Computed values

- monoclinic Sc₃Te₂Se₂ (C2/m), element: Sc: r2SCAN, harmonic root-mean-square displacement of Sc along one axis at 298 K by r2SCAN 0.095 Å